First-principles data

formula; system; theory; distance between the central Si and the leaving N [angstrom]; silicon–oxygen distance in the new bond [angstrom]; angle subtended at the central atom by the added group and the leaving group [°]
the intermediate in the aqueous cleavage of the Si-N bond of SiF3-N(SiH3)2 (a cluster model of silicon nitride) by OH⁻ with N(CH3)4⁺; "3 further explicit waters, etchant at 1 mol/L, its parts already together, associative path; at this point: adduct"; B3LYP-D4/C-PCM; 1.753; 1.664; 125